[PBEsol] Li₂MnCoP₂ (space group P-4m2), biaxial ε∥ = -0.5%, (001) plane: lowest optical phonon frequency at Γ (imaginary shown as negative) = 232.9 cm^-1
[PBEsol] CdZnGa₄O₈ (space group F-43m), pressurized to 10 GPa: lowest optical phonon frequency at Γ (imaginary shown as negative) = 124.9 cm^-1, mean high-frequency relative permittivity = 4.228, n∞ (orientational average) = 2.056, optical anisotropy Δn (ne − no) = 0.000